DFT results

Formula	Symmetry	Case	Method	Result
ReRhCoSi	F-43m	on the lattice of MnRhCoSi	DFT-PBEsol	lowest optical phonon frequency at Γ (imaginary shown as negative) -36.90 cm⁻¹
Pt4Si3Ge	Pm	-2% uniaxial strain along [001]	PET-MAD-S 1.6 (machine-learned potential)	lowest optical phonon frequency at Γ (imaginary shown as negative) -32.98 cm⁻¹
tetragonal AlLaMgPd2	I-4m2	-	DFT-PBEsol	lowest optical phonon frequency at Γ (imaginary shown as negative) 85.60 cm⁻¹; phonon-limited basal-plane resistivity at 300 K 18.81 micro-ohm cm; c-axis electron-phonon resistivity at 300 K 33.80 micro-ohm cm; electron-phonon interaction constant lambda 0.431; 300 K electron mean free path 6.204 nm
MgV2S6	C2/m	-3% biaxial strain in the (001) plane	DFT-PBEsol	lowest optical phonon frequency at Γ (imaginary shown as negative) 77.32 cm⁻¹
tetragonal TaV5W2	I4/mmm	-	PET-MAD-S 1.6 (machine-learned potential)	lowest optical phonon frequency at Γ (imaginary shown as negative) 123.5 cm⁻¹
trigonal Al3As3GaSb	P3m1	+2.4% biaxial strain in the (0001) plane, other dimensions held	DFT-PBEsol	lowest optical phonon frequency at Γ (imaginary shown as negative) 44.12 cm⁻¹
orthorhombic AlNbO4	Pnc2	-	SevenNet-0 (machine-learned potential)	lowest optical phonon frequency at Γ (imaginary shown as negative) 119.3 cm⁻¹
tetragonal AgGa2LiTe4	I-4	-	DFT (r2SCAN)	lowest optical phonon frequency at Γ (imaginary shown as negative) 39.05 cm⁻¹; relative permittivity εr (electronic contribution, averaged over directions) 8.027; mean long-wavelength refractive index 2.833
CrB-type SiY	-	+3% biaxial strain in the (100) plane	DFT-PBEsol	lowest optical phonon frequency at Γ (imaginary shown as negative) 146.4 cm⁻¹
tetragonal AuTi2	I4/mmm	-	DFT-PBEsol	lowest optical phonon frequency at Γ (imaginary shown as negative) 125.1 cm⁻¹
rhombohedral MgN2Zr	R-3m	at 15 GPa	DFT-PBEsol	lowest optical phonon frequency at Γ (imaginary shown as negative) 206.0 cm⁻¹; relative permittivity εr (electronic contribution, averaged over directions) 9.053; direction-averaged lattice contribution to the thermal conductivity at 300 K 30.30 W/m-K; basal-plane (⊥ c) lattice thermal conductivity at T = 300 K 34.11 W/m-K; c-axis component of the lattice thermal conductivity tensor at 300 K 22.70 W/m-K; direction-averaged lattice contribution to the thermal conductivity at 300 K with every element isotopically pure 32.36 W/m-K
La2AgIn3	P3m1	at 3 GPa	DFT (r2SCAN)	lowest optical phonon frequency at Γ (imaginary shown as negative) 79.65 cm⁻¹
hexagonal S2Ti	P63mc	+1.6% biaxial strain in the (0001) plane	rVV10	lowest optical phonon frequency at Γ (imaginary shown as negative) 24.07 cm⁻¹
trigonal CoIO6Sr	P312	-	hybrid DFT (HSE06)	lowest optical phonon frequency at Γ (imaginary shown as negative) 124.4 cm⁻¹
Mg3Zn2Se2Te3	R3m	+3% biaxial strain in the (10-10) plane	DFT-PBEsol	lowest optical phonon frequency at Γ (imaginary shown as negative) 26.59 cm⁻¹
orthorhombic NbSi4Ti2W	Pmm2	-	PET-MAD-S 1.6 (machine-learned potential)	lowest optical phonon frequency at Γ (imaginary shown as negative) -63.02 cm⁻¹